Calculated properties

| Crystal | Symmetry | Case | Theory | Remark | Result |
|---|---|---|---|---|---|
| C40 tantalum disilicide | P6_222, No. 180 | at 10 GPa | HSE06 | without LO-TO splitting | highest zone-center phonon frequency 443 cm-1 |
| TaGe | P-6m2, No. 187 | - | vdW-DF | - | density of states within about 0.2 eV of the Fermi level 0.474 states/eV per atom; mean Fermi velocity 5.849 10⁵ m/s |